Simulation summary

Q: What does r2SCAN on HSE06 geometries give for Y_Ge–Si_Ge in quartz-type germanium oxide (charge 0, spin 1/2, about C1 symmetry, nucleus: Y with 6 O at 2.04 to 3.06 Å, part of the defect, 2.48 Å from the atom with the most spin) (remark: a lower, rearranged state exists; the isotropic part lacks core polarization)?
A: The A_iso(⁸⁹Y) is 5.47 MHz and the anisotropic ⁸⁹Y hyperfine parameter b (A∥ = a + 2b) is 0.11 MHz.

Q: What does HSE06 give for V_Y–N_O in bixbyite yttrium(III) oxide (charge -3, spin 1/2, on the Y site with 6 O at a mean 2.28 Å, about C1 symmetry, nucleus: Y with 1 N at 2.23 Å and 5 O at 2.23 to 2.43 Å, 2.23 Å from the atom with the most spin) (remark: the isotropic part lacks core polarization)?
A: The A_iso(⁸⁹Y) is 9.96 MHz and the anisotropic ⁸⁹Y hyperfine parameter b (A∥ = a + 2b) is -0.64 MHz.

Task: estimate the HSE06 result for Y_Zr–F_O in ordered Hf₀.₅Zr₀.₅O₂ (Pc, No. 7) (polar orthorhombic phase, Hf and Zr in alternate (001) planes, charge -1, spin 1/2, on the O site with 1 Hf and 2 Zr at a mean 2.11 Å, about C1 symmetry, nucleus: Y with 7 O at 2.14 to 3.05 Å and 1 F at 2.34 Å, part of the defect, 4.01 Å from the atom with the most spin) (remark: hardly checked against measurements for such a metal; this charge is never the stable one; the isotropic part lacks core polarization).
Answer: A_iso(⁸⁹Y) 0.13 MHz and anisotropic ⁸⁹Y hyperfine parameter b (A∥ = a + 2b) -0.04 MHz

Q: What does PBEsol on HSE06 geometries give for F on O's site next to Y on Hf's site in HfO2 (Pca21) (charge +1, spin 1/2, on the O site with 3 Hf at a mean 2.10 Å, about C1 symmetry, nucleus: Y with 6 O at 2.19 to 2.36 Å and 1 F at 2.20 Å, part of the defect, 2.36 Å from the atom with the most spin) (remark: the electron may be partly the host's own; the isotropic part lacks core polarization)?
A: The A_iso(⁸⁹Y) is 1.37 MHz and the anisotropic ⁸⁹Y hyperfine parameter b (A∥ = a + 2b) is -0.52 MHz.

Task: estimate the HSE06 result for Y on Hf's site next to a vacancy of O in HfSiO4 (I41/amd) (charge 0, spin 1/2, about Cs symmetry, nucleus: Y with 7 O at 2.17 to 2.36 Å, part of the defect, 3.66 Å from the atom with the most spin) (remark: this charge is never the stable one; the isotropic part lacks core polarization).
Answer: A_iso(⁸⁹Y) -10.8 MHz and anisotropic ⁸⁹Y hyperfine parameter b (A∥ = a + 2b) -2.43 MHz

Task: estimate the PBEsol on HSE06 geometries result for B on Al's site next to Y on Al's site in wurtzite AlN (P63mc) (charge +1, spin 1/2, about Cs symmetry, nucleus: Y with 5 N at 2.15 to 2.96 Å, part of the defect, 2.96 Å from the atom with the most spin) (remark: the isotropic part lacks core polarization).
Answer: A_iso(⁸⁹Y) 0.92 MHz and anisotropic ⁸⁹Y hyperfine parameter b (A∥ = a + 2b) -0.71 MHz

Task: estimate the DD-PBE0 on HSE06 geometries result for Y on La's site in hexagonal La2O3 (P-3m1) (charge -1, spin 1/2, about Cs symmetry, nucleus: Y with 7 O at 2.22 to 2.95 Å, part of the defect, 5.22 Å from the atom with the most spin) (remark: hardly checked against measurements for such a metal; the defect's images may have set the spin's place; the isotropic part lacks core polarization).
Answer: A_iso(⁸⁹Y) 1.24 MHz and anisotropic ⁸⁹Y hyperfine parameter b (A∥ = a + 2b) -0.88 MHz

Task: estimate the PBEsol on HSE06 geometries result for Y_Al–Y_Al in alpha-aluminium oxide (R-3c, No. 167) (charge +1, spin 1/2, about C1 symmetry, nucleus: Y with 9 O at 2.03 to 2.88 Å, part of the defect, 2.51 Å from the atom with the most spin) (remark: the isotropic part lacks core polarization).
Answer: A_iso(⁸⁹Y) 4.46 MHz and anisotropic ⁸⁹Y hyperfine parameter b (A∥ = a + 2b) -1.40 MHz

Q: What does PBEsol on HSE06 geometries give for Y_Ti–N_O in anatase titanium(IV) oxide (I4₁/amd, No. 141) (charge +1, spin 1/2, about Cs symmetry, nucleus: Y with 5 O at 2.12 to 2.26 Å and 1 N at 2.42 Å, part of the defect, 2.42 Å from the atom with the most spin) (remark: the isotropic part lacks core polarization)?
A: The A_iso(⁸⁹Y) is 3.30 MHz and the anisotropic ⁸⁹Y hyperfine parameter b (A∥ = a + 2b) is -0.54 MHz.